Calculated properties

Task: estimate the r2SCAN+rVV10+SOC result for Cd2SeS in Cm, #8 (remark: doubtful: it includes the strain energy of another functional's geometry).
Answer: energy of mixing from CdSe and CdS in the P63mc structure 2.464 meV/atom